Relaxed structures from a DFT study of these cases:
- the reaction In* + DME(g) → In(DME)* (DME = 1,2-dimethoxyethane) at a top In atom (originally bonded to 6 F) on InF3(01-12)
- the reaction In(DME)* + 3 F* → In vacancy + InF3(DME)(g) (DME = 1,2-dimethoxyethane) at a top In atom (originally bonded to 6 F) on InF3(01-12)
- the reaction In* + 3 F* → In vacancy + InF3(g) at a top In atom (originally bonded to 6 F) on InF3(01-12)
- the reaction In* + 3 F* + DME(g) → In vacancy + InF3(DME)(g) (DME = 1,2-dimethoxyethane) at a top In atom (originally bonded to 6 F) on InF3(01-12)
- the vacancy left by removing a top In atom (originally bonded to 6 F) and 3 F on InF3(01-12)
- the etch reaction InF3(s) + DME(g) → InF3(DME)(g) (DME = 1,2-dimethoxyethane) of bulk InF3 (R-3c)
- a top In atom (originally bonded to 6 F) carrying 1 DME (DME = 1,2-dimethoxyethane) on InF3(01-12)

They can include metastable forms and reference structures, such as a clean host or a free molecule. Learned potentials proposed many of the starting structures, and made any amorphous part.

A slab (C4F72H10In24O2), relaxed in r2SCAN+rVV10 with the first 24 atoms held:
112
Lattice="11.4597 0 0 5.7299 10.2496 0 0 0 30" pbc="T T F"
F 4.925 1.24 6.003
F 10.655 1.24 6.003
F 7.801 6.435 6
F 13.531 6.436 6
F 10.554 8.828 6.565
F 16.284 8.828 6.565
F 7.689 9.105 6.56
F 13.419 9.105 6.56
F 5.389 3.709 6.727
F 11.118 3.709 6.727
F 2.524 3.971 6.723
F 8.254 3.971 6.723
In 0.406 0.037 7.272
In 6.136 0.037 7.272
F 1.966 1.437 7.312
F 7.696 1.437 7.312
In 3.796 2.465 7.317
In 9.526 2.465 7.317
In 6.662 5.218 7.319
In 12.392 5.218 7.319
F 4.825 6.239 7.313
F 10.555 6.239 7.314
In 9 7.645 7.278
In 14.73 7.645 7.277
F 4.733 0.995 8.483
F 10.473 1.018 8.491
F 7.541 6.73 8.462
F 13.29 6.713 8.46
F 9.645 8.378 9.112
F 12.483 9.544 9.115
F 6.774 9.627 9.144
F 3.716 3.338 9.202
F 9.447 3.369 9.178
F 6.61 4.283 9.169
F 12.359 4.311 9.195
F 15.337 8.336 9.157
F 8.71 0.882 10.54
F 11.604 6.783 10.524
F 3.02 0.873 10.63
F 8.81 5.9 10.556
F 5.827 6.762 10.559
F 5.95 1.759 10.696
F 14.511 5.931 10.656
F 11.714 1.76 10.751
In 9.828 2.547 11.054
In 4.095 2.572 11.11
In 6.96 5.103 11.051
In 12.67 5.106 11.112
In 9.801 7.638 11.063
In 12.658 10.23 11.072
In 15.522 7.66 11.157
In 6.965 10.229 11.16
F 10.816 4.299 11.544
F 7.939 8.428 11.452
F 8.059 3.45 11.645
F 5.118 4.301 11.587
F 13.685 8.516 11.591
F 10.868 9.336 11.595
F 16.593 9.377 11.567
F 2.333 3.47 11.706
F 10.179 6.798 12.945
F 7.146 0.683 13.026
F 9.946 1.818 13.008
F 7.308 5.874 12.953
F 12.992 5.91 13.035
F 4.249 1.811 13.062
F 4.319 6.954 13.104
F 1.453 0.55 13.152
F 6.352 3.382 13.706
F 12.026 3.522 13.695
F 9.07 9.118 13.766
F 15.075 9.317 13.879
F 11.954 8.712 14.635
In 10.587 2.546 14.834
F 9.111 4.005 14.823
In 7.24 4.92 14.785
In 10.145 7.675 14.811
F 6.26 8.621 14.826
In 4.881 2.511 14.904
F 3.322 3.902 14.921
In 12.973 4.959 14.875
In 13.452 10.181 14.853
In 4.354 7.74 15.074
In 7.733 10.062 15.082
F 5.581 6.044 15.274
F 8.486 6.466 15.424
F 11.821 1.063 15.483
F 11.391 6.196 15.52
F 6.121 1.006 15.632
F 8.99 1.434 15.605
F 14.246 6.41 15.617
F 3.322 1.329 15.664
F 6.14 3.689 16.175
F 11.846 3.693 16.179
F 9.214 8.87 16.242
F 14.369 8.946 16.238
H 7.002 7.456 16.625
O 5.104 7.817 17.252
O 7.052 9.973 17.413
H 1.519 1.753 17.453
C 6.494 7.639 17.564
H 14.68 7.599 17.99
C 1.677 0.914 18.124
H 6.607 6.752 18.197
C 7.104 8.826 18.259
H 2.724 0.871 18.437
C 15.692 7.651 18.375
H 8.144 8.585 18.507
H 4.489 6.727 18.9
H 1.028 1.016 18.999
H 15.777 8.505 19.051
H 6.569 9.07 19.185

A slab (C4F72H10In24O2), relaxed in r2SCAN+rVV10 with the first 24 atoms held:
112
Lattice="11.4597 0 0 5.7299 10.2496 0 0 0 30" pbc="T T F"
F 4.925 1.24 6.003
F 10.655 1.24 6.003
F 7.801 6.435 6
F 13.531 6.436 6
F 10.554 8.828 6.565
F 16.284 8.828 6.565
F 7.689 9.105 6.56
F 13.419 9.105 6.56
F 5.389 3.709 6.727
F 11.118 3.709 6.727
F 2.524 3.971 6.723
F 8.254 3.971 6.723
In 0.406 0.037 7.272
In 6.136 0.037 7.272
F 1.966 1.437 7.312
F 7.696 1.437 7.312
In 3.796 2.465 7.317
In 9.526 2.465 7.317
In 6.662 5.218 7.319
In 12.392 5.218 7.319
F 4.825 6.239 7.313
F 10.555 6.239 7.314
In 9 7.645 7.278
In 14.73 7.645 7.277
F 4.731 0.993 8.482
F 10.474 1.019 8.493
F 7.54 6.732 8.461
F 13.29 6.714 8.46
F 15.34 8.346 9.149
F 9.649 8.374 9.112
F 6.775 9.628 9.143
F 12.483 9.551 9.119
F 3.72 3.332 9.206
F 9.443 3.362 9.18
F 6.608 4.285 9.171
F 12.362 4.304 9.19
F 11.604 6.777 10.515
F 3.024 0.866 10.647
F 8.713 0.869 10.555
F 8.813 5.89 10.551
F 14.514 5.92 10.64
F 5.825 6.75 10.555
F 5.948 1.751 10.704
F 11.712 1.751 10.762
In 9.827 2.541 11.056
In 4.097 2.57 11.117
In 6.964 5.098 11.057
In 12.671 5.103 11.106
In 9.803 7.628 11.063
In 15.518 7.656 11.139
In 12.656 10.224 11.083
In 6.966 10.217 11.162
F 7.933 8.409 11.429
F 10.816 4.294 11.534
F 8.056 3.438 11.644
F 5.128 4.291 11.608
F 13.678 8.503 11.581
F 10.867 9.326 11.605
F 16.592 9.368 11.567
F 2.335 3.468 11.707
F 10.195 6.786 12.941
F 7.146 0.675 13.041
F 9.939 1.831 13.022
F 7.337 5.866 12.955
F 12.998 5.91 13.023
F 4.253 1.829 13.081
F 4.302 6.956 13.081
F 1.45 0.52 13.155
F 6.378 3.383 13.748
F 12.03 3.532 13.676
F 9.03 9.07 13.746
F 15.05 9.306 13.878
F 11.949 8.731 14.653
In 10.601 2.57 14.833
In 7.248 4.95 14.81
In 10.142 7.669 14.808
In 4.887 2.523 14.925
F 9.094 3.992 14.88
In 12.965 4.96 14.865
F 6.196 8.674 14.882
In 13.456 10.18 14.874
F 3.32 3.91 14.971
In 4.338 7.722 15.055
In 7.755 10.048 15.093
F 5.541 6.024 15.186
F 8.467 6.502 15.444
F 11.956 1.188 15.478
F 11.393 6.206 15.509
F 9.08 1.374 15.635
F 14.213 6.432 15.585
F 6.173 1.052 15.666
F 3.358 1.316 15.69
F 6.108 3.734 16.207
F 11.81 3.744 16.174
F 9.29 8.918 16.222
F 14.403 8.952 16.267
H 16.541 10.026 16.667
H 4.655 5.5 17.209
O 5.028 7.505 17.307
O 7.003 9.73 17.308
C 5.599 9.828 17.599
C 4.584 6.296 17.943
H 8.853 10.031 18.09
C 5.052 8.587 18.243
H 11.153 0.439 18.253
H 15.012 6.412 18.286
C 7.823 10.209 18.379
H 1.918 1.029 18.53
H 15.493 8.791 18.59
H 5.242 6.079 18.788
H 5.665 8.275 19.097
H 7.596 9.661 19.296

A slab (C4F72H10In24O2), relaxed in r2SCAN+rVV10 with the first 24 atoms held:
112
Lattice="11.4597 0 0 5.7299 10.2496 0 0 0 30" pbc="T T F"
F 4.925 1.24 6.003
F 10.655 1.24 6.003
F 7.801 6.435 6
F 13.531 6.436 6
F 10.554 8.828 6.565
F 16.284 8.828 6.565
F 7.689 9.105 6.56
F 13.419 9.105 6.56
F 5.389 3.709 6.727
F 11.118 3.709 6.727
F 2.524 3.971 6.723
F 8.254 3.971 6.723
In 0.406 0.037 7.272
In 6.136 0.037 7.272
F 1.966 1.437 7.312
F 7.696 1.437 7.312
In 3.796 2.465 7.317
In 9.526 2.465 7.317
In 6.662 5.218 7.319
In 12.392 5.218 7.319
F 4.825 6.239 7.313
F 10.555 6.239 7.314
In 9 7.645 7.278
In 14.73 7.645 7.277
F 4.705 0.965 8.47
F 10.47 1 8.485
F 7.558 6.722 8.462
F 13.275 6.728 8.458
F 9.624 8.358 9.142
F 15.354 8.372 9.123
F 6.788 9.553 9.105
F 12.486 9.57 9.125
F 3.728 3.311 9.216
F 9.446 3.36 9.188
F 6.626 4.332 9.198
F 12.352 4.308 9.189
F 5.86 6.818 10.547
F 3.009 0.9 10.639
F 8.727 0.895 10.567
F 14.516 5.922 10.598
F 8.789 5.952 10.647
F 11.59 6.78 10.566
F 5.967 1.778 10.657
F 11.673 1.78 10.698
In 6.936 0.004 11.09
In 9.804 2.583 11.092
In 6.942 5.141 11.109
In 12.682 5.099 11.098
In 9.813 7.676 11.122
In 15.511 7.658 11.094
In 6.934 10.246 11.054
In 4.122 2.575 11.151
F 13.664 8.488 11.504
F 16.595 9.36 11.537
F 5.094 4.348 11.563
F 10.823 4.316 11.576
F 7.997 8.551 11.598
F 10.861 9.394 11.621
F 2.334 3.459 11.709
F 8.039 3.488 11.694
F 1.288 0.625 13.031
F 7.178 0.719 13.029
F 9.922 1.866 13.048
F 13.044 5.855 13.016
F 7.234 5.971 13.016
F 4.38 6.849 13.004
F 4.403 1.882 13.091
F 10.154 6.955 13.05
F 12.032 3.433 13.715
F 14.971 9.255 13.715
F 6.245 3.587 13.813
F 9.049 9.144 14.23
F 12.172 8.583 14.528
F 9.104 4.157 14.839
In 13.028 4.87 14.846
In 10.495 2.645 14.886
F 3.479 4.08 14.915
In 7.213 5.095 14.893
In 15.713 7.69 14.89
F 6.122 8.639 14.919
In 7.458 10.215 14.92
In 13.473 10.168 14.855
In 10.302 7.662 14.999
In 4.898 2.545 15.055
F 3.025 1.513 15.245
F 11.366 5.951 15.424
F 8.444 6.644 15.529
F 6.06 0.908 15.592
F 11.509 1.001 15.57
F 8.838 1.54 15.573
F 5.531 6.205 15.577
F 14.152 6.471 15.563
F 11.957 3.579 16.2
F 14.661 8.999 16.19
F 6.342 3.773 16.254
F 10.341 8.527 16.779
O 7.751 10.017 17.092
H 7.386 8.011 17.154
O 4.314 2.396 17.289
H 4.4 0.359 17.392
H 1.867 1.779 17.394
H 4.392 4.417 17.495
C 2.377 0.937 17.864
C 3.89 1.171 17.913
H 2.821 3.699 17.949
C 7.641 8.802 17.855
C 3.908 3.576 17.985
H 8.601 8.571 18.315
H 6.849 8.925 18.597
H 1.956 0.79 18.861
H 4.248 1.206 18.947
H 4.239 3.514 19.025

A slab (C4F72H10In24O2), relaxed in r2SCAN+rVV10 with the first 24 atoms held:
112
Lattice="11.4597 0 0 5.7299 10.2496 0 0 0 30" pbc="T T F"
F 4.925 1.24 6.003
F 10.655 1.24 6.003
F 7.801 6.435 6
F 13.531 6.436 6
F 10.554 8.828 6.565
F 16.284 8.828 6.565
F 7.689 9.105 6.56
F 13.419 9.105 6.56
F 5.389 3.709 6.727
F 11.118 3.709 6.727
F 2.524 3.971 6.723
F 8.254 3.971 6.723
In 0.406 0.037 7.272
In 6.136 0.037 7.272
F 1.966 1.437 7.312
F 7.696 1.437 7.312
In 3.796 2.465 7.317
In 9.526 2.465 7.317
In 6.662 5.218 7.319
In 12.392 5.218 7.319
F 4.825 6.239 7.313
F 10.555 6.239 7.314
In 9 7.645 7.278
In 14.73 7.645 7.277
F 4.703 0.964 8.469
F 10.473 1.002 8.486
F 7.556 6.724 8.461
F 13.276 6.726 8.459
F 9.62 8.366 9.139
F 15.355 8.377 9.12
F 6.788 9.56 9.111
F 12.49 9.577 9.127
F 3.729 3.31 9.217
F 9.447 3.352 9.193
F 6.627 4.331 9.197
F 12.354 4.295 9.18
F 5.864 6.82 10.545
F 11.586 6.777 10.549
F 3.007 0.9 10.647
F 8.734 0.894 10.582
F 14.524 5.921 10.585
F 8.789 5.954 10.639
F 5.973 1.78 10.654
F 11.677 1.777 10.714
In 6.939 0.007 11.096
In 9.809 2.583 11.103
In 6.943 5.141 11.106
In 12.686 5.099 11.077
In 9.814 7.678 11.113
In 15.512 7.659 11.087
In 6.936 10.243 11.066
In 4.126 2.574 11.153
F 13.663 8.485 11.497
F 16.593 9.36 11.542
F 5.097 4.347 11.563
F 10.829 4.32 11.57
F 8.004 8.553 11.614
F 10.863 9.393 11.615
F 2.338 3.464 11.704
F 8.043 3.491 11.696
F 7.167 0.713 13.042
F 13.034 5.867 12.988
F 7.236 5.967 13.013
F 4.382 6.855 12.998
F 10.13 6.966 13.044
F 1.29 0.594 13.056
F 4.42 1.863 13.084
F 9.918 1.864 13.063
F 12.035 3.397 13.697
F 14.948 9.255 13.722
F 6.264 3.574 13.802
F 9.115 9.186 14.307
F 12.151 8.592 14.557
F 3.517 4.124 14.726
In 13.045 4.848 14.797
In 10.514 2.627 14.902
F 9.105 4.13 14.869
In 7.22 5.08 14.885
In 15.704 7.69 14.883
F 6.111 8.659 14.936
In 13.454 10.172 14.873
In 4.879 2.572 15.042
In 10.302 7.617 15.008
In 7.477 10.22 14.953
F 2.997 1.579 15.219
F 11.352 5.884 15.34
F 14.149 6.454 15.547
F 8.424 6.641 15.519
F 6.031 0.934 15.611
F 11.532 0.99 15.628
F 8.851 1.521 15.585
F 5.533 6.2 15.562
F 11.999 3.569 16.18
F 6.334 3.744 16.241
F 14.649 8.986 16.193
F 10.405 8.289 16.864
H 4.265 0.286 17.016
O 8 9.952 17.081
H 4.551 4.716 17.216
H 6.791 8.314 17.243
O 4.062 2.73 17.302
H 2.082 2.111 17.453
H 2.833 4.387 17.595
C 3.401 0.409 17.666
C 3.869 4.075 17.764
C 7.59 8.779 17.816
C 3.059 1.873 17.885
H 8.434 8.097 17.901
H 9.362 10.15 18.601
H 4.085 4.122 18.835
H 7.218 9.091 18.794
H 3.033 2.11 18.954

A molecule (C4F3H10InO2), relaxed in r2SCAN+rVV10:
20
C4F3H10InO2
In -1.401 1.079 -0.467
F -2.528 1.777 0.983
F -0.01 2.287 -1.152
F -2.582 0.221 -1.777
O -0.148 0.285 1.292
C -0.607 0.252 2.651
C 0.896 -0.648 1.017
C 1.277 -0.474 -0.428
O 0.066 -0.605 -1.175
C 0.278 -0.53 -2.597
H -1.421 0.966 2.713
H -0.96 -0.753 2.898
H 0.216 0.532 3.312
H 0.529 -1.663 1.207
H 1.753 -0.445 1.667
H 1.709 0.515 -0.611
H 1.986 -1.252 -0.728
H 0.746 0.423 -2.851
H -0.707 -0.601 -3.049
H 0.909 -1.365 -2.905

A molecule (C4F3H10InO2), relaxed in r2SCAN+rVV10:
20
C4F3H10InO2
In -0.902 -0.585 -1.484
F -1.61 0.757 -2.722
F 1.002 -1.104 -1.588
F -2.077 -2.154 -1.459
O -0.903 -0.913 0.806
C -0.356 -2.219 1.09
C -0.321 0.15 1.577
C 0.682 0.899 0.738
O -0.033 1.317 -0.427
C 0.779 2.078 -1.339
H -0.879 -2.906 0.43
H 0.714 -2.237 0.878
H -0.555 -2.462 2.134
H -1.143 0.811 1.857
H 0.141 -0.254 2.479
H 1.053 1.777 1.278
H 1.522 0.263 0.438
H 1.109 2.993 -0.843
H 1.636 1.481 -1.656
H 0.141 2.307 -2.187
